{"formula": "amorphous InGaZnO4 of low density (5.53 g/cm³)", "case": "Zn atom (neighbours O at 1.91, 1.92 and 1.98 Å; H at 1.75 Å; nearest metal Zn at 3.09 Å; 1.75 Å from the defect) at interstitial H (charge 0; as H on metal; nearest metals Zn at 1.7 Å, Zn at 1.8 Å, Ga at 3.1 Å, Zn at 3.4 Å and Ga at 3.6 Å)", "xc": "HSE06 on r2SCAN geometries", "remark": "a learned potential made the glass; the structure isn't a minimum in HSE06; the isotropic part lacks core polarization; this form is never the stable one in HSE06", "a_iso(⁶⁷Zn) [MHz]": -28.1, "principal value of A(⁶⁷Zn) with the smallest magnitude [MHz]": -9.8, "principal ⁶⁷Zn hyperfine coupling constant of intermediate magnitude [MHz]": -33.1, "largest-magnitude principal value of the ⁶⁷Zn hyperfine tensor [MHz]": -41.3}